Compound	Case	Functional	Remark	Bader atomic charge Q of the attacked boron centre [e]	Partial charge (Bader) on the leaving O [e]	Bader charge on the N atom of the molecule [e]	Bader charge of the transferred hydrogen [e]
BSG oxide with a 4:15 B-to-Si atomic ratio (simulation cell Si30B8O72)	reaction B-O + NH3 → B-NH2 + H-O of one molecule with one B-O bond, precursor complex for attack on B bonded to 3 O at one representative 1.36 Å bond, leaving O bonded to 1 B and 1 Si, 145° bond angle at that O	r2SCAN+rVV10	the glass is a bond-switching model; other bonds change too	2.43	-1.63	-1.34	0.47